Simulation summary

At the PBEsol on HSE06 geometries level, the complex formed by Si on the Hf site and P substituting for Si in hafnon (HfSiO4) (charge 0, spin 1/2, about C1 symmetry, nucleus: Hf with 8 O at 2.11 to 2.26 Å, 6.21 Å from the atom with the most spin) shows a Voronoi spin population of the atom of 0.001 electrons.
According to r²SCAN, the 18 O atoms (those within 4 Å of the defect) at an O vacancy holding two H (charge 0; as two H on metals; the missing O was bonded to 3 Ga; nearest metals Ga at 1.8 Å, Ga at 1.9 Å, Ga at 2.0 Å, Ga at 2.8 Å and Ga at 3.2 Å) in amorphous Ga2O3 (a-Ga2O3) (remark: not checked against measurements; a learned potential made the glass) has an initial-state ⟨E_B(defect) − E_B(no defect)⟩ for the O 1s level of the same atoms of 0.03 eV.
According to r2SCAN+rVV10, monolayer Si2SSe in the SnS structure, Si and S on top, Si and Se at the bottom (after relaxation of an initially polar structure) (remark: not checked against measurements; the polarization's branch is taken from another method; another form is lower than the polar one) has an in-plane 2D electric polarization of 621 pC/m and a cation effective charge over the full polar displacement of 4.0 e.
According to GGA-PBEsol, an Fe cluster (n = 4) deposited on α-cristobalite SiO2(101) with 4.9 Q³ (single) silanols per nm² (no chemical reaction with the support) (remark: the same calculation in r2SCAN+rVV10 missed its lab check; may include a change of the surface itself; rests on an intact structure that is metastable against reacting with the surface) has a heaped or upright minus flat-lying energy difference of -0.78 eV.